DFT results

DFT (r2SCAN) run on Ti2Cu3Al(20-23) slab (space group P6_3/mmc) finished: surface energy = 2.08 J/m²
DFT (r2SCAN) run on Mn4OsPd3 (space group I4mm) finished: modulus of rigidity (G) = 72 GPa, E-modulus = 186 GPa
r2SCAN+rVV10 run on TiTeF8 (space group P2_1/c) finished: atomic volume = 13.9 Å3/atom
hybrid DFT (HSE06) run on Bi2Pa2NpHfO12 (space group Cm) finished: calculated band gap Eg = 3.44 eV